Formula, Case, Method, Remark, Result
non-crystalline In–Ga–Zn oxide with [In]:[Ga]:[Zn] = 2:3:1, "O atom (bonded to 1 In and 2 Ga; 3.07 Å from the defect) at an O vacancy (charge +2; the missing O was bonded to 3 In; nearest metals In at 2.2 Å, In at 2.4 Å, In at 2.7 Å, Ga at 2.8 Å and Zn at 3.3 Å)", HSE06 on r2SCAN geometries, such values missed their lab check; a learned potential made the glass, ¹⁷O quadrupole coupling constant (C_Q) 6.42 MHz
amorphous In-Ga-Zn oxide (In:Ga:Zn = 1:4:1), "O atom (bonded to 1 In, 1 Ga and 1 Zn; to 1 In, 2 Ga and 1 Zn without the defect; 3.40 Å from the defect) at an O vacancy holding two H (charge +2; as one H on metal and a hydroxyl; the missing O was bonded to 2 Ga and 1 Zn; nearest metals Ga at 1.9 Å, Ga at 2.2 Å, Zn at 2.6 Å, Ga at 3.0 Å and Ga at 3.6 Å)", LAK on r2SCAN geometries, such values missed their lab check; a learned potential made the glass, ¹⁷O quadrupole coupling constant (C_Q) 3.93 MHz
non-crystalline In–Ga–Zn oxide with [In]:[Ga]:[Zn] = 1:1:2, "O atom (bonded to 2 In and 2 Zn; 3.87 Å from the defect) at interstitial H (charge +1; as a hydroxyl; nearest metals Zn at 2.4 Å, Zn at 2.6 Å, Zn at 2.8 Å, Ga at 2.9 Å and In at 3.0 Å)", r2SCAN meta-GGA, such values missed their lab check; a learned potential made the glass; includes a lasting rearrangement of the glass, ¹⁷O quadrupole coupling constant (C_Q) -1.85 MHz; EFG asymmetry parameter η 0.16
a-GaZnO (Ga:Zn = 1:1), "O atom (bonded to 1 Ga and 2 Zn at 1.80 to 1.95 Å), undefected host, quenched structure no. 4", r2SCAN with semicore states, such values missed their lab check; a learned potential made the glass, ¹⁷O quadrupole coupling constant (C_Q) 5.27 MHz
amorphous form of Ga2O3, "O atom (neighbours Ga at 1.91 Å (which has 5 O), Ga at 1.92 Å (4 O), Ga at 1.96 Å (4 O); 2.16 Å from the defect) at an O vacancy (charge +2; the missing O was bonded to 3 Ga; nearest metals Ga at 1.9 Å, Ga at 2.4 Å, Ga at 2.7 Å, Ga at 3.0 Å and Ga at 3.2 Å)", LAK on r2SCAN geometries, such values missed their lab check; a learned potential made the glass, ¹⁷O quadrupole coupling constant (C_Q) 6.46 MHz; EFG asymmetry parameter η 0.39
a-InZnO (In:Zn = 5:1), "O atom (bonded to 3 In; to 4 In without the defect; 2.97 Å from the defect) at interstitial H (charge -1; as a hydroxyl; nearest metals In at 2.7 Å, In at 2.7 Å, In at 2.9 Å, In at 3.3 Å and In at 3.3 Å)", HSE06 on r2SCAN geometries, "such values missed their lab check; a learned potential made the glass; metals trap two of the electrons, and in HSE06 such forms are almost never as stable as charge +1; includes a lasting rearrangement of the glass", ¹⁷O quadrupole coupling constant (C_Q) 2.44 MHz
a-InGaO (In:Ga = 1:5), "O atom (bonded to 1 In and 2 Ga; 3.36 Å from the defect) at an O vacancy with two H 4.2 and 7.2 Å away (charge +2; as one H on metal and a hydroxyl; the missing O was bonded to 3 Ga; the metals nearest to the vacant site are Ga at 1.9 Å, Ga at 2.2 Å, Ga at 2.3 Å, Ga at 3.0 Å and Ga at 3.0 Å)", r2SCAN meta-GGA, such values missed their lab check; a learned potential made the glass, ¹⁷O quadrupole coupling constant (C_Q) 5.07 MHz; EFG asymmetry parameter η 0.31
amorphous In-Ga-Zn oxide (In:Ga:Zn = 2:1:2), "O atom (bonded to 2 In and 1 Ga at 1.81 to 2.18 Å), defect-free, quenched sample 5", r2SCAN with semicore states, such values missed their lab check; a learned potential made the glass, ¹⁷O quadrupole coupling constant (C_Q) 4.68 MHz
a-InGaO (In:Ga = 1:2), "O atom (bonded to 2 In and 1 Ga at 1.87 to 2.11 Å), undefected host, quenched structure no. 8", LAK on r2SCAN geometries, such values missed their lab check; a learned potential made the glass, ¹⁷O quadrupole coupling constant (C_Q) 5.03 MHz
amorphous Ga-Zn oxide (Ga:Zn = 2:1), "O atom (bonded to 2 Ga and 1 Zn; 3.16 Å from the defect) at interstitial H (charge -1; as a hydroxyl; nearest metals Ga at 2.5 Å, Zn at 2.5 Å, Zn at 2.5 Å, Ga at 3.0 Å and Ga at 3.0 Å)", HSE06 on r2SCAN geometries, such values missed their lab check; a learned potential made the glass; metals trap two of the electrons; includes a lasting rearrangement of the glass, ¹⁷O quadrupole coupling constant (C_Q) 6.19 MHz
a-InZnO (In:Zn = 1:2), "O atom (bonded to 1 In and 3 Zn; 3.25 Å from the defect) at an O vacancy (charge +2; the missing O was bonded to 1 In and 3 Zn; nearest metals Zn at 2.1 Å, Zn at 2.3 Å, In at 2.6 Å, Zn at 2.9 Å and Zn at 2.9 Å)", LAK on r2SCAN geometries, such values missed their lab check; a learned potential made the glass, ¹⁷O quadrupole coupling constant (C_Q) -1.87 MHz
non-crystalline In–Ga–Zn oxide with [In]:[Ga]:[Zn] = 5:1:6, "O atom (bonded to 2 In and 1 Zn at 1.90 to 2.14 Å), undefected host, quenched structure no. 5", r2SCAN with semicore states, such values missed their lab check; a learned potential made the glass, ¹⁷O quadrupole coupling constant (C_Q) 2.73 MHz